Computed values

According to DFT (r2SCAN), Sr2Zn2TiN4 (Pbcn) has a net magnetic moment μ of 0.00 Bohr magnetons per atom.
According to r2SCAN+U+rVV10, Bi2Ni2O5 (P-1) has a net magnetic moment μ of 0.00 Bohr magnetons per atom.